Simulation summary

- missing oxygen atom near the interface of o-Hf0.5Zr0.5O2(100) on a-SiO2, 1.8 Å into the orthorhombic Hf0.5Zr0.5O2 layer from interface 1, coordinated by 2 Hf plus 1 Zr: r²SCAN (remark: one site in one model; the same calculation in HSE06 missed its lab check) ε(0/-2) − E_VBM (orthorhombic Hf0.5Zr0.5O2) 4.33 eV